Simulation summary

Calculations on TaTi5Fe2 [P-4m2, no. 115] with r2SCAN yield a density of 7.408 g/cm³, a mean distance to the nearest neighbour of 2.522 Å, a lattice constant a of 4.839 Å, a lattice constant c of 5.092 Å, a mean distance from Ta to its 14 nearest neighbours of 2.850 Å and a mean distance from Ti to its 14 nearest neighbours of 2.864 Å.
With HSE06, we obtain for the BaMn2Bi2 (101) surface [I4/mmm, no. 139] (film 4.3 angstroms in thickness) (remark: not the ground state; doubtful) a work function of 3.5 eV.
With HSE06, we obtain for the neutral H interstitial (H_i) in Zn3SSe2 [P3m1, no. 156] (36-atom supercell, elemental reference states) (remark: doubtful: it includes the strain energy of another functional's geometry) a formation energy of 2.6 eV.
With LDA, we obtain for BaRh2Zn [R-3m, no. 166] a density of states within about 0.2 eV of the Fermi level of 0.739 states/eV per atom and a mean Fermi velocity of 1.955 10⁵ m/s.
Calculations on a neutral P-on-Ta antisite (P_Ta) in TaNb5As2P4 [P1, no. 1] (48-atom supercell, elemental reference states) with PBEsol yield a formation energy of 4.1 eV.
Calculations on Pt2Pd8Bi [C2/m, no. 12] with HSE06 (remark: doubtful: it includes the strain energy of another functional's geometry) yield a formation energy of -0.2 eV/atom.
Calculations on a neutral Zr interstitial (Zr_i) in ZrSnS2Te2 [Cm, no. 8] (24 atoms per supercell) with PBEsol yield a computed gap between filled and empty levels of 0.000 eV.
With r2SCAN, we obtain for a Ga dopant on a P site (Ga_P) (site 2 of 2) in CdP2 [Pna2_1, no. 33] (1 of 16 replaced) a lattice constant a of 9.999 Å, a lattice constant b of 5.439 Å, a lattice constant c of 5.216 Å, a mean distance from the doped site to its 2 nearest neighbours of 2.298 Å and a change in volume per atom of 0.883 %.
With r2SCAN, we obtain for the TlGaSe2 (100) surface [I4/mcm, no. 140] (film 8.0 angstroms in thickness) a computed smallest direct gap of 1.330 eV.
Calculations on the (110) surface of MgC2 [P42/mnm] (5.5 Å film) with HSE06+BSE yield a binding energy of the lowest direct exciton of 1.773 eV and an energy of the lowest bright exciton of 3.208 eV.
With MACE-MPA-0 (machine-learned potential), we obtain for EuCoGe3 [I4mm, no. 107] a volume of 19 Å³/atom.
Calculations on the HfSi2 (11-20) surface [P6_222, no. 180] (film 10.6 angstroms in thickness) with PBEsol yield a density of states within about 0.2 eV of the Fermi level of 0.521 states/eV per atom.
Calculations on a Cd dopant on an Ag site (Cd_Ag) (site 1 of 3) in Pt3Ag5 [R-3m, no. 166] (1 of 20 replaced) with HSE06 yield a density of states within about 0.4 eV of the Fermi level of 0.303 states/eV per atom.
With r²SCAN+rVV10, we obtain for the IrAl3 (0001) surface [P6_3/mmc, no. 194] (film 11.6 angstroms in thickness) a work function of 3.7 eV.
With HSE03, we obtain for the (100) surface of BaMnP [P4/nmm] (9.4 Å film) a net magnetic moment of 0.8 μB/atom.
Calculations on the neutral Al vacancy (V_Al) (4-fold site) in Y2Pt4Al3Ge [P-4m2, no. 115] (30 atoms per supercell) with r2SCAN yield a density of states within about 0.4 eV of the Fermi level of 0.465 states/eV per atom.
Calculations on Cd3HgS3Se [Cm] with PBEsol yield a volume of 26 Å³/atom.
Calculations on a Si dopant on an Al site (Si_Al) (site 2 of 2) in Sc2InAl3N6 [P-3m1, no. 164] (1 of 12 replaced) with N12 yield a substitution energy of 1.4 eV.
Calculations on a neutral Ag interstitial (Ag_i) in SrAg2BiF8 [P-1, no. 2] (36 atoms per supercell) with HISS (remark: doubtful: the average over energy may be far from the value at the Fermi level itself, and can even change the other way) yield a density of states within about 0.4 eV of the Fermi level of 0.356 states/eV per atom.
Calculations on ScMnSi [P4/nmm, no. 129] with MACE-MPA-0 (machine-learned potential) yield a volume of 16 Å³/atom.
Calculations on the HfPd2Cu (110) surface [P4/mmm, no. 123] (film 4.7 angstroms in thickness) with r²SCAN+rVV10+SOC (remark: doubtful: it includes the strain energy of another functional's geometry) yield a surface energy of 1.8 J/m2.
With PBEsol, we obtain for Si substituting for Mg in Mg2VO4 [Fd-3m] (1 in 8) a substitution energy of 1.6 eV.
With HSE06, we obtain for a neutral Po interstitial (Po_i) in SrPtPoO6 [P312, no. 149] (27-atom supercell, elemental reference states) a formation energy of 2.8 eV.
With LDA, we obtain for Ag2Al2STe3 [C2, no. 5] a volume of 27 Å³/atom.